DFT results

Q: What does PBEsol give for Mo2IrRh (I4/mmm)?
A: The formation energy is -0.26 eV per atom.

Q: What does r²SCAN give for BeHg2Se3 (Cmc21)?
A: The formation energy is -0.46 eV per atom.

Task: estimate the optB88-vdW result for K2AgAuTe2 (P-6m2).
Answer: formation energy -0.69 eV per atom

Q: What does TM give for CaPd2SiAs (I4mm)?
A: The formation energy is -0.81 eV per atom.

Task: estimate the LDA result for hexagonal Ta2CB (P-6m2).
Answer: formation energy -0.35 eV per atom

Task: estimate the r²SCAN result for ZnGeO3 (R-3c).
Answer: formation energy -1.54 eV per atom

Task: estimate the vdW-DF-cx result for HfRhPtIn (I-4m2) (remark: doubtful: it includes the strain energy of another functional's geometry).
Answer: formation energy -0.76 eV per atom

Q: What does PBEsol give for hexagonal Na2Be2PAs (P-6m2)?
A: The formation energy is -0.40 eV per atom.

Q: What does SevenNet-l3i5 (machine-learned potential) give for ZrTi2O (Imma) (remark: doubtful: the cells may differ in a second way, such as a distortion that only some of them made, so their differences needn't come from the stated change)?
A: The formation energy is -1.36 eV per atom.

Task: estimate the LDA result for tetragonal Zr2Ag3 (I4/mmm).
Answer: formation energy -0.08 eV per atom

Q: What does PET-OMat-S (machine-learned potential) give for tetragonal SrLiBi (I4_1md)?
A: The formation energy is -0.72 eV per atom.

Q: What does PET-OMat-S (machine-learned potential) give for orthorhombic NiPd5 (Cmmm)?
A: The formation energy is 0.01 eV per atom.

Task: estimate the LDA result for monoclinic ordered Hf0.5Ti0.5S2 (C2/c) (remark: doubtful: it includes the strain energy of another functional's geometry).
Answer: formation energy -1.55 eV per atom

Q: What does LDA give for SnGeSi4 (Cm)?
A: The formation energy is 0.06 eV per atom.

Task: estimate the PET-OMat-S (machine-learned potential) result for Ti3Pt (P63/mmc).
Answer: formation energy -0.48 eV per atom

Task: estimate the PET-MAD-S 1.6 (machine-learned potential) result for trigonal RbLiCdF6 (P312).
Answer: formation energy -2.11 eV per atom

Q: What does LDA give for Y2ZnGe3 (P-6m2) (remark: doubtful: it includes the strain energy of another functional's geometry)?
A: The formation energy is -0.67 eV per atom.

Task: estimate the r2SCAN+rVV10 result for ZrMoSe3Te (P3m1).
Answer: formation energy -0.84 eV per atom

Q: What does PBEsol give for SrGa2Ge2O8 (P-3)?
A: The formation energy is -2.04 eV per atom.

Task: estimate the PBEsol result for tetragonal Ni2PdSn (P4/mmm).
Answer: formation energy -0.30 eV per atom

Task: estimate the PBEsol result for cubic LaPdSb (F-43m).
Answer: formation energy -1.12 eV per atom

Task: estimate the r2SCAN+D3(BJ) result for trigonal Pb2MgI6 (P-31m).
Answer: formation energy -1.15 eV per atom

Q: What does PBEsol give for cubic Ti3AlC (Pm-3m)?
A: The formation energy is -0.65 eV per atom.

Task: estimate the MACE-MPA-0 (machine-learned potential) result for TiNiGe (P-62m).
Answer: formation energy -0.65 eV per atom

Q: What does r2SCAN+rVV10 give for MnNbPt2 (P4/mmm)?
A: The formation energy is -0.64 eV per atom.

Q: What does HSE06 give for triclinic Sr4Zn3HgAs4 (P1)?
A: The formation energy is -0.86 eV per atom.

Q: What does r2SCAN+SOC give for monoclinic BaSr3Hg4In4 (Pm)?
A: The formation energy is -0.64 eV per atom.

Task: estimate the SOGGA result for orthorhombic Ba5SrZrO8 (Immm) (remark: doubtful: it includes the strain energy of another functional's geometry).
Answer: formation energy -2.81 eV per atom

Task: estimate the PBEsol result for tetragonal ordered Ba5In0.5Ga0.5 (I4/mmm).
Answer: formation energy -0.12 eV per atom

Q: What does HSE06 give for tetragonal TaNi3Al2 (P4/mmm) (remark: doubtful: it includes the strain energy of another functional's geometry)?
A: The formation energy is -0.52 eV per atom.

Task: estimate the r2SCAN+SOC result for LaAuSe2 (Pnnm) (remark: doubtful: it includes the strain energy of another functional's geometry).
Answer: formation energy -1.46 eV per atom

Task: estimate the r²SCAN result for Cs2KGaF6 (Fm-3m).
Answer: formation energy -3.10 eV per atom